First-principles data

The point defect Cu_Mg in MgCdZn2Se4 (I-42m) (sublattice concentration 1/5) was studied in r2SCAN, where its net spin moment of the cell equals 1 μB and its largest spin moment on one atom equals 0.321 μB.
Within LDA, the point defect Ni_Al in rhombohedral LaAlO3 (25% Ni substitution) is found to have a net spin moment of the cell of 1 μB and a largest spin moment on one atom of 0.736 μB.